{"compound": "polar o-HfO2 with 6.25% of the cations replaced by Sr and 3.12% of the O sites left vacant as compensation", "system": "(001) film, 0% biaxial strain, Hf30Sr2O62 SQS cell, homogeneous polarization switching via the tetragonal phase", "method": "LDA", "remark": "the same calculation in r2SCAN+rVV10 missed its lab check; the tetragonal structure is distorted; real films switch at far lower fields", "Ec,int from the path's maximum slope, forward direction [MV/cm]": 13.0, "intrinsic coercive field for backward switching, from the steepest slope of the energy path [MV/cm]": 6.7}
{"compound": "wurtzite GaN with Be on 4.17% of the cation sites and Ti on 4.17% of the cation sites", "system": "stress-free, one quasi-random Ga44Be2Ti2N48 cell, uniform polarization reversal through the layered hexagonal structure", "method": "r2SCAN+rVV10", "remark": "this method missed its lab check; real films switch at far lower fields", "Ec,int from the path's maximum slope, forward direction [MV/cm]": 35.7, "intrinsic coercive field for backward switching, from the steepest slope of the energy path [MV/cm]": 35.1}
{"compound": "polar Pca2₁ HfO2 with cation-site fractions of 3.12% Sc and 3.12% V", "system": "0 GPa, one Hf30ScVO64 quasirandom supercell, spatially uniform +P to −P switching, cross-plane oxygen motion through Pbcm", "method": "PBEsol", "remark": "the same calculation in r2SCAN+rVV10 missed its lab check; real films switch at far lower fields", "Ec,int from the path's maximum slope, forward direction [MV/cm]": 16.6, "intrinsic coercive field for backward switching, from the steepest slope of the energy path [MV/cm]": 16.5}
{"compound": "polar orthorhombic (Pca21) Hf0.5Zr0.5O2 with Zn on 3.12% of the cation sites and compensating vacancies on 1.56% of the O sites", "system": "(111) film at +2% biaxial strain, one quasi-random Zr16Hf15ZnO63 cell, uniform polarization reversal with the polar and spacer layers swapping roles", "method": "r²SCAN", "remark": "the same calculation in r2SCAN+rVV10 missed its lab check; another path to the same state is lower; real films switch at far lower fields", "Ec,int from the path's maximum slope, forward direction [MV/cm]": 10.3, "intrinsic coercive field for backward switching, from the steepest slope of the energy path [MV/cm]": 9.0}
{"compound": "HfO2 in the polar orthorhombic Pca2₁ phase with La on 12.5% of the cation sublattice, layered by filling adjacent cation planes ⊥ b in turn, and charge-compensating vacancies on 3.12% of O sites", "system": "uniform P → −P switching, O through the cation planes via Pbcm, unstressed Hf28La4O62 cell", "method": "r2SCAN+rVV10", "remark": "this method missed its lab check; includes an atom's hop to another site; real films switch at far lower fields", "Ec,int from the path's maximum slope, forward direction [MV/cm]": 20.5, "intrinsic coercive field for backward switching, from the steepest slope of the energy path [MV/cm]": 15.3}
{"compound": "polar orthorhombic Hf0.5Zr0.5O2 (S.G. 29, Pca21), 3.12% O site vacancies, uncompensated", "system": "(111) film, 0% biaxial strain, Hf16Zr16O62 SQS cell, homogeneous polarization switching via Pbcm with O crossing the cation planes", "method": "r²SCAN", "remark": "the same calculation in r2SCAN+rVV10 missed its lab check; real films switch at far lower fields", "Ec,int from the path's maximum slope, forward direction [MV/cm]": 15.7, "intrinsic coercive field for backward switching, from the steepest slope of the energy path [MV/cm]": 15.7}
{"compound": "polar o-Hf0.5Zr0.5O2 with 6.25% of the cations replaced by Ca and 3.12% of the O sites left vacant as compensation", "system": "(111) film, 0% biaxial strain, Hf15Zr15Ca2O62 SQS cell, homogeneous polarization switching via the tetragonal phase", "method": "r²SCAN", "remark": "the same calculation in r2SCAN+rVV10 missed its lab check; the tetragonal structure is distorted; real films switch at far lower fields", "Ec,int from the path's maximum slope, forward direction [MV/cm]": 12.0, "intrinsic coercive field for backward switching, from the steepest slope of the energy path [MV/cm]": 7.4}
{"compound": "Si-substituted Pca2₁ Hf0.25Zr0.75O2, 6.25% of cation sites", "system": "unstressed, one Zr23Hf7Si2O64 SQS, uniform polarization inversion, polar → tetragonal → reversed polar", "method": "r²SCAN", "remark": "the same calculation in r2SCAN+rVV10 missed its lab check; a more distorted form of the stress-free polar phase is lower; real films switch at far lower fields", "Ec,int from the path's maximum slope, forward direction [MV/cm]": 10.7, "intrinsic coercive field for backward switching, from the steepest slope of the energy path [MV/cm]": 9.3}